2D heterostructure arsenene/MoS2 by HSE06 with r2SCAN's spin-orbit shift → calculated Eg(MoS2) 2.07 eV, calculated Eg(arsenene) 2.12 eV